Calculated properties

DFT-LDA run on polar orthorhombic (Pca21) Hf0.5Zr0.5O2 with Ga on 9.38% of the cation sites and V on 9.38% of the cation sites, stress-free, one quasi-random Hf13Zr13Ga3V3O64 cell finished: mean static dielectric constant at fixed strain = 31.5, static relative permittivity εr along the long axis a at constant strain = 27.4, εb at fixed strain (static) = 33.2, κ along the polar axis c (static, fixed strain) = 34.0
HSE06 on r²SCAN geometries run on a-GaZnO (Ga:Zn = 5:1), O atom (bonded to 2 Ga and 1 Zn; 2.76 Å from the defect) at interstitial H (charge +1; as a hydroxyl; nearest metals Ga at 2.4 Å, Zn at 2.4 Å, Ga at 2.6 Å, Ga at 3.1 Å and Ga at 3.2 Å) (remark: such values missed their lab check; a learned potential made the glass; the sign means little, as η is near 1) finished: nuclear quadrupole coupling constant C_Q of ¹⁷O = 5.51 MHz
PBEsol on HSE06 geometries run on HfO2 on InGa3Zn2O8 (both amorphous), model's 3 O atoms bonded to one Ga, one Hf and one Zn in the amorphous InGa3Zn2O8 in a stack (remark: atoms' shifts narrowly missed their lab check; one small model of the interface) finished: site-averaged O 1s XPS binding energy shift from the mean peak position inside the amorphous InGa3Zn2O8 (initial-state approximation) = -0.51 eV, lowest initial-state O 1s BE shift with respect to the average line position inside the a-InGa3Zn2O8 = -0.66 eV, max. initial-state O 1s BE shift (vs. mean BE inside the a-InGa3Zn2O8) = -0.38 eV
r²SCAN+rVV10 run on H-terminated Ge(110) (apart from the reaction site), band of the bend of GeH bonded to three Ge (2 modes per cell) at the reacting site before the step SiH4(g) → SiH3* + H* (at two bonded surface atoms (bare Ge and bare Ge)), cell area 1.4 nm² (remark: not checked against measurements; this method's intensities are noisy on Si and Ge, and weak ones by twofold or more) finished: infrared intensity per cell for polarization perpendicular to the surface = 0.6 km/mol